compound  space group  system  functional  remark  result
Cd₂ZnSeTe₂  Cmc2₁  (100) slab, 13.2 Å thin film  rMS-RPBEl  doubtful: it includes the strain energy of another functional's geometry  surface energy per unit area 0.13 J/m^2
CdGeO3  C2/c  (001) surface, 7.9 Å film  DFT (r2SCAN)  -  electron affinity (EA) 5.23 eV
NbRh3  Pm-3m  -  r²SCAN+SOC  -  density of states within about 0.4 eV of the Fermi energy 0.582 states/eV per atom
K₂NaNbSe₄  I4̄2m  (100) slab, 8.0 Å thin film  DFT (PBEsol)  doubtful: the cells may differ in a second way, such as a distortion that only some of them made, so their differences needn't come from the stated change  calculated minimum direct band gap 1.758 eV
NiAu₈  I4/mmm  (001) slab, 6.0 Å thin film  DFT (PBEsol)  doubtful  density of states within about 0.2 eV of the Fermi energy 0.455 states/eV per atom
YPSe₄  -  Si incorporated on the P sublattice in a sheet, 1 out of 6  hybrid DFT (HSE06)  -  calculated maximum bandgap in the neighbourhood of the Fermi energy 2.353 eV; calculated HOMO-LUMO energy gap ΔEHL 0.000 eV
BaSrTe₂  R3̄m  neutral Ba self-interstitial, relative to the pure elements, supercell of 28 atoms  WC  doubtful: it includes the strain energy of another functional's geometry  formation enthalpy 2.71 eV
CoNi₄Cu₃  P3m1  -  DFT (r2SCAN)  -  magnetic moment per atom 0.54 Bohr magnetons per atom